Computed values

With r²SCAN, we obtain for Ni<sub>6</sub>Co<sub>7</sub> (R-3m, rhombohedral) a bulk modulus B<sub>0</sub> of 203 GPa.
Calculations on Cd3NpO6 (R-3) with r²SCAN yield a bulk modulus B<sub>0</sub> of 121 GPa.
With r²SCAN+rVV10, we obtain for Mo<sub>2</sub>YSbO<sub>9</sub> (C2/c, monoclinic) a bulk modulus B<sub>0</sub> of 52 GPa.
Calculations on KSi2N3 (Cmc21) with r²SCAN yield a bulk modulus B<sub>0</sub> of 200 GPa.
With r²SCAN, we obtain for In<sub>2</sub>Fe<sub>3</sub>Tm<sub>12</sub> (I4/mmm, tetragonal) a bulk modulus B<sub>0</sub> of 56 GPa.
With r²SCAN, we obtain for α-AlCaF<sub>5</sub> a bulk modulus B<sub>0</sub> of 86 GPa.
With r²SCAN+rVV10, we obtain for BaCu2Se2 (Pnma) a bulk modulus B<sub>0</sub> of 67 GPa.
With r²SCAN+rVV10, we obtain for In<sub>4</sub>Se<sub>3</sub>S (R3m, rhombohedral) a bulk modulus B<sub>0</sub> of 29 GPa.
With LDA, we obtain for Nb<sub>3</sub>Se<sub>4</sub> (P6<sub>3</sub>/m, hexagonal) a bulk modulus B<sub>0</sub> of 92 GPa.
With r²SCAN+U, we obtain for W<sub>2</sub>V<sub>3</sub>Mn<sub>3</sub>Li<sub>4</sub>O<sub>16</sub> (Cm, monoclinic) a bulk modulus B<sub>0</sub> of 111 GPa.
Calculations on Mg<sub>2</sub>K<sub>2</sub>O<sub>3</sub> (P2<sub>1</sub>/c, monoclinic) with r²SCAN yield a bulk modulus B<sub>0</sub> of 75 GPa.
Calculations on HfSrSiO<sub>5</sub> (C2/c, monoclinic) with r²SCAN+rVV10 yield a bulk modulus B<sub>0</sub> of 126 GPa.